r2SCAN+rVV10 predicts that Mn2Ge (P63/mmc) (-1% biaxial strain in the (0001) plane) has a density of states within about 0.2 eV of the Fermi energy of 0.432 states/eV per atom, a spin polarization near E_F of -5.65 %, a maximum spin magnetic moment on a single atom of 3.385 μ_B, a strain energy per atom of 2.492 meV per atom and a half-trace of the in-plane stress tensor (compression negative) of -3.361 GPa.

r2SCAN0 predicts that caesium nitrate (#155) has a calculated energy gap of 6.3 eV.

PET-OMAD-S (machine-learned potential) gives SrCaAuP (F-43m) a shear modulus (VRH average) of 27.31 GPa, an isotropic Young's modulus in the Voigt–Reuss–Hill (VRH) scheme of 70.03 GPa, a single-crystal elastic constant C11 of 115.1 GPa, a single-crystal elastic constant C12 of 22.74 GPa, a single-crystal elastic constant C44 of 18.94 GPa and a Poisson's ratio from the Hill-averaged bulk and shear moduli of 0.282.

PBEsol gives Ti4AgAl3 (Pmmm) a B_0 of 123 GPa.

PBEsol gives InCuSb (F-43m) a direction-averaged ω_p of 7.497 eV and a direction-averaged ρλ of 10.01 10⁻¹⁶ Ω m².

PBEsol predicts that Ba2SrSeO6 (#225) has a formation enthalpy of -2.3 eV atom⁻¹.

PBEsol gives V2PtGa (P4/mmm) a formation enthalpy of -0.4 eV atom⁻¹.

PBEsol predicts that TlCu2InCl6 (#148) has a single-crystal elastic constant C33 of 20.80 GPa, a single-crystal elastic constant C44 of 5.19 GPa, a Poisson's ratio from the Hill-averaged bulk and shear moduli of 0.393, a longitudinal sound speed in the polycrystalline material of 2.679 km s⁻¹, a speed of sound (shear waves, polycrystal) of 1.126 km s⁻¹ and a θ_D from elastic constants of 126.4 K.

DD-r2SCANH gives ordered Ga0.75Al0.25P (#115) (-0.75% (001) biaxial strain) a calculated energy gap of 2.3 eV.

PBEsol+SOC gives Mn2NiAl3 (#123) a magnetization M of 0.7 μ_B/atom.

OFR2 gives AgSnF6 (#2) a density of states within about 0.2 eV of the Fermi energy of 0.619 states/eV per atom.

SevenNet-0 (machine-learned potential) predicts that InGa4N2As3 (R3m) has a single-crystal elastic constant C11 of 68.79 GPa, a single-crystal elastic constant C12 of 73.77 GPa, a single-crystal elastic constant C13 of 45.96 GPa, a single-crystal elastic constant C33 of 117.2 GPa and a single-crystal elastic constant C44 of 22.25 GPa.

WC gives ZrInGa2 (I-4m2) a density of states within about 0.2 eV of the Fermi energy of 0.282 states/eV per atom and an average electron speed at the Fermi level of 7.437 10⁵ m/s.

PBE0 gives 1T-hafnium(IV) selenide a calculated energy gap of 1.8 eV. When it is measured, the band gap is 1.1 eV.

PBEsol predicts that SrMn2Sb2 (P-3m1) (-2% biaxial strain in the (0001) plane) (remark: not the ground state) has a strain component in the direction normal to (0001) of 1.590 %.

PBEsol gives Ba4Pt (#10) a θ_D from elastic constants of 99.45 K.

r2SCAN+D3(BJ)-ATM gives NaLuSb2O6 (R3) (on the lattice of NaLuBi2O6) (remark: without LO-TO splitting) a maximum zone-center phonon frequency (no LO-TO splitting) of 657 cm-1.

PBEsol predicts that ordered In0.75Al0.25Sb0.5As0.5 (#5) has a θ_D from elastic constants of 233.0 K.

HSE06 predicts that LiMgPtBi (#216) has a B_0 of 83 GPa.

r²SCAN predicts that Ge3Pb3C2 (R3m) (remark: without LO-TO splitting) has a maximum zone-center phonon frequency (no LO-TO splitting) of 733 cm-1.

r²SCAN predicts that TiTa2W3 (#123) has a volume per atom of 17 Å3/atom.

PBEsol gives ordered Mg0.4Cd0.6S (#166) (-1% (10-10) biaxial strain) a strain energy per atom of 1.807 meV per atom and a half-trace of the in-plane stress tensor (compression negative) of -1.559 GPa.

PBEsol gives LiVSe3 (Cm) a B_0 of 21 GPa.

BEEF-vdW gives CsTlZrF6 (#149) a volume per atom of 25 Å3/atom.